First-principles data

Task: estimate the r²SCAN result for a C dangling bond (backed by three C, a C on a Si site of the top layer) with P in place of the C near the interface of SiO2 on the polar faces of 4H-SiC (model 4) (1.1 Å into the 4H-SiC from interface 1, the Si face, (0001), of 4H-SiC against SiO2) (remark: one site in one model; one charge is only metastable; the same calculation in HSE06 missed its lab check).
Answer: thermodynamic charge-state transition energy (+2/+1) measured from the valence band top of 4H-SiC -0.51 eV